Sn4Sb3 (No. 166) | rev-vdW-DF2 | magnetization M: 0.00 Bohr magnetons per atom